Calculated properties

[HSE06 ΔSCF on r2SCAN geometries] amorphous In-Ga-Zn-O (In:Ga:Zn = 2:3:1), Ga atom (neighbours O at 1.88, 1.92, 1.94 and 2.00 Å; H at 1.61 Å; nearest metal Ga at 2.99 Å; 1.61 Å from the defect) at an O vacancy holding one H (charge -1; as H on metal; the missing O was bonded to 1 In, 2 Ga and 1 Zn; nearest metals In at 1.6 Å, Ga at 2.0 Å, Ga at 2.1 Å, Zn at 2.7 Å and Ga at 3.5 Å) (remark: not checked against measurements; a learned potential made the glass; it may ionize in a larger cell; metals trap two of the electrons, and in HSE06 such forms are almost never as stable as charge +1; without the cell's charged background, about 0.2 eV higher per unit of positive charge): gallium 2p core-level binding energy minus its mean value in the film without defects = -0.36 eV